Compound, Space group, Functional, Remark, Formation energy [eV per atom]
CaSnO3, R3m, LDA, -, -2.4
orthorhombic NbTaAsP, "Imm2, No. 44", PW91, doubtful: it includes the strain energy of another functional's geometry, -0.8
cubic PtKRbI6, "F-43m, No. 216", MACE-MPA-0 (machine-learned potential), -, -0.9
orthorhombic SnSi3O8, "Immm, No. 71", MACE-MPA-0 (machine-learned potential), -, -2.4